DFT results

[r²SCAN] ScAgIn (P-62m, hexagonal): reflectance (450 nm) = 45 %, reflectance (550 nm) = 53 %, reflectance (633 nm) = 54 %, reflectance (650 nm) = 55 %
[r²SCAN] SrBiMn2O6 (I4mm, tetragonal): Curie temperature = 436 K
[r²SCAN] La2Ag12Al5 (R-3m, rhombohedral): resistivity times mean free path along worst axis = 22.1 ×10⁻¹⁶ Ω m²
[r²SCAN] SrAg2RuF8 (P2/m, monoclinic): mean Bader charge (Ag) = 0.83 e, mean Bader charge (Sr) = 1.74 e, mean Bader charge (Ru) = 2.16 e, mean Bader charge (F) = -0.70 e
[r2SCAN+rVV10] K2TlPbCl6 (P21/c, monoclinic): calculated band gap = 0.00 eV
[r²SCAN] Ca2BN2F (Pnma, orthorhombic): r2SCAN gap without the coupling = 3.44 eV
[r2SCAN+rVV10] Cs3K(TeO3)2 (P-3m1, trigonal): field gradient Vzz (O) = 10.7 ×10²¹ V/m², field gradient's asymmetry (O) = 0.16, quadrupole coupling size (O) = 6.61 MHz, highest NQR line (O) = 1.97 MHz
[r²SCAN] Sr3Rh2Zn (R-3c, rhombohedral): width of hyperbolic range = 0.00 eV, mean interband ε2 from 800 to 2500 nm = 15
[r²SCAN] Mg4CoZn (I4/mcm): net moment = 0.00 μB per atom
[r²SCAN] TiPt3Al (C2/c, monoclinic): electrons per atom (filled shells, Ti 3d) = 2.8, band centre from the Fermi level (filled shells, Ti 3d) = -2.88 eV, electrons per atom (filled shells, Pt 5d) = 9.0, band centre from the Fermi level (filled shells, Pt 5d) = -3.96 eV, electrons per atom (filled shells, Al 3p) = 2.4, band centre from the Fermi level (filled shells, Al 3p) = -4.41 eV
[r2SCAN+rVV10] CaIr4Bi12 (Im-3, cubic): permittivity at 633 nm (ε1) = 3.4, permittivity at 633 nm (ε2) = 32
[r²SCAN] AgTaS2 (P63/mmc, hexagonal): calculated band gap = 0.00 eV